Computed values

At the transition-state theory on r²SCAN+rVV10 (no better than guessing on published processes) level, the initial uptake of HfCl4 after the inhibitor aniline (100 Pa; a full layer wherever it stays) on pair of bare Co(0001) and, as its reference, amorphous SiO$_{2}$ with 4.1 OH/nm² (precursor at 10 Pa) (remark: this method missed its lab check on sticking probabilities; first steps on ideal surfaces, not a film's selectivity; one patch of a glass that a learned potential made; the slab has a lower form; this approach missed its lab check on selectivity; uptake on Co(0001) may be too high) shows a log10 of the uptake selectivity for Co(0001) over SiO$_{2}$ (ratio of rates) at 150 °C of 0.0 and a log10 of the uptake selectivity for Co(0001) over SiO$_{2}$ (ratio of rates) at 250 °C of 0.0.